compound; system; method; remark; result
oxygen vacancy near the a-Al2O3/a-InGa3Zn2O8 interface; 0.4 Å into the amorphous Al2O3 from interface 2, at a site bonded to 2 Al + 1 Ga + 1 In, Fermi level at the VBM of amorphous InGa3Zn2O8, against O2 molecules; r²SCAN; "one site in one model; not checked against measurements"; E_form(q = +1) 3.82 eV
Ca-Si co-doped wurtzite AlN with 16.7% Ca and 16.7% Si on the cation sites; (0001) thin film under +2% biaxial strain, one quasirandom Al32Ca8Si8N48 supercell; r2SCAN+rVV10; this method missed its lab check; square of the thickness-mode electromechanical coupling factor kt 8.0 %